Simulation summary

1. non-crystalline In–Ga–Zn oxide with [In]:[Ga]:[Zn] = 2:3:1, O atom (bonded to 2 Ga; to 1 In and 2 Ga without the defect; 1.41 Å from the defect) at interstitial H (charge -1; as a hydroxyl; nearest metals Ga at 2.4 Å, Ga at 2.5 Å, In at 2.6 Å, Ga at 2.8 Å and In at 3.2 Å): r2SCAN (remark: not checked against measurements; a learned potential made the glass; the structure isn't a minimum in HSE06; metals trap two of the electrons, and in HSE06 such forms are almost never as stable as charge +1; without the cell's charged background, about 0.2 eV higher per unit of positive charge; with the core hole its sign may differ) initial-state chemical shift of the O 1s binding energy from its mean in the defect-free film -0.43 eV, initial-state O 1s core-level binding energy shift relative to the same atom in the defect-free structure -0.46 eV
2. am-In2O3, O atom (bonded to 4 In; 2.49 Å from the defect) at interstitial H (charge -1; as a hydroxyl; nearest metals In at 2.5 Å, In at 2.6 Å, In at 2.7 Å, In at 2.9 Å and In at 3.0 Å): r2SCAN (remark: not checked against measurements; a learned potential made the glass; it may ionize in a larger cell; metals trap two of the electrons, and in HSE06 such forms are almost never as stable as charge +1; without the cell's charged background, about 0.2 eV higher per unit of positive charge; with the core hole its sign may differ) initial-state chemical shift of the O 1s binding energy from its mean in the defect-free film 0.06 eV, initial-state O 1s core-level binding energy shift relative to the same atom in the defect-free structure 0.11 eV
3. non-crystalline In–Ga–Zn oxide with [In]:[Ga]:[Zn] = 1:4:1, O atom (bonded to 2 Ga and 1 Zn; 3.60 Å from the defect) at interstitial H (charge +1; as a hydroxyl; nearest metals Ga at 2.3 Å, In at 2.5 Å, In at 2.5 Å, Ga at 2.6 Å and Ga at 2.8 Å): r2SCAN (remark: not checked against measurements; a learned potential made the glass; without the cell's charged background, about 0.2 eV higher per unit of positive charge; with the core hole its sign may differ) initial-state chemical shift of the O 1s binding energy from its mean in the defect-free film 0.17 eV, initial-state O 1s core-level binding energy shift relative to the same atom in the defect-free structure 0.09 eV
4. non-crystalline In–Ga–Zn oxide with [In]:[Ga]:[Zn] = 2:1:3, O atom (bonded to 1 In and 3 Zn; 3.30 Å from the defect) at an O vacancy (charge 0; the missing O was bonded to 3 In and 1 Zn; nearest metals Zn at 1.9 Å, In at 1.9 Å, In at 2.1 Å, In at 2.3 Å and Ga at 3.3 Å): r2SCAN (remark: not checked against measurements; a learned potential made the glass; with the core hole its sign may differ) initial-state chemical shift of the O 1s binding energy from its mean in the defect-free film -0.06 eV, initial-state O 1s core-level binding energy shift relative to the same atom in the defect-free structure 0.01 eV
5. amorphous gallium-zinc oxide (5:1 Ga:Zn), O atom (bonded to 3 Ga; 3.03 Å from the defect) at interstitial H (charge -1; as a hydroxyl; nearest metals Ga at 2.3 Å, Ga at 2.4 Å, Ga at 2.6 Å, Zn at 2.7 Å and Ga at 3.1 Å): r2SCAN (remark: not checked against measurements; a learned potential made the glass; metals trap two of the electrons; without the cell's charged background, about 0.2 eV higher per unit of positive charge; with the core hole its sign may differ) initial-state chemical shift of the O 1s binding energy from its mean in the defect-free film -0.57 eV, initial-state O 1s core-level binding energy shift relative to the same atom in the defect-free structure -0.13 eV
6. non-crystalline In–Ga–Zn oxide with [In]:[Ga]:[Zn] = 3:2:1, O atom (bonded to 3 In; 3.55 Å from the defect) at interstitial H (charge -1; as a hydroxyl; nearest metals Zn at 2.4 Å, Ga at 2.4 Å, Ga at 2.5 Å, Ga at 2.7 Å and In at 2.9 Å): r2SCAN (remark: not checked against measurements; a learned potential made the glass; metals trap two of the electrons, and in HSE06 such forms are almost never as stable as charge +1; includes a lasting rearrangement of the glass; without the cell's charged background, about 0.2 eV higher per unit of positive charge; with the core hole its sign may differ) initial-state chemical shift of the O 1s binding energy from its mean in the defect-free film -0.20 eV, initial-state O 1s core-level binding energy shift relative to the same atom in the defect-free structure 0.24 eV
7. amorphous gallium-zinc oxide (1:1 Ga:Zn), O atom (bonded to 1 Ga and 2 Zn; 2.71 Å from the defect) at an O vacancy with one H 3.9 Å away (charge -1; as H on metal; the missing O was bonded to 3 Ga; the metals nearest to the vacant site are Ga at 1.3 Å, Ga at 1.5 Å, Zn at 1.8 Å, Zn at 3.2 Å and Zn at 3.3 Å): r2SCAN (remark: not checked against measurements; a learned potential made the glass; metals trap two of the electrons; without the cell's charged background, about 0.2 eV higher per unit of positive charge; with the core hole its sign may differ) initial-state chemical shift of the O 1s binding energy from its mean in the defect-free film -0.41 eV, initial-state O 1s core-level binding energy shift relative to the same atom in the defect-free structure -0.10 eV
8. am-Ga2O3, O atom (bonded to 3 Ga; 2.39 Å from the defect) at an O vacancy (charge +2; the missing O was bonded to 3 Ga; nearest metals Ga at 1.9 Å, Ga at 2.2 Å, Ga at 2.9 Å, Ga at 3.0 Å and Ga at 3.2 Å): r2SCAN (remark: not checked against measurements; a learned potential made the glass; includes a lasting rearrangement of the glass; without the cell's charged background, about 0.2 eV higher per unit of positive charge; with the core hole its sign may differ) initial-state chemical shift of the O 1s binding energy from its mean in the defect-free film 0.97 eV, initial-state O 1s core-level binding energy shift relative to the same atom in the defect-free structure 0.49 eV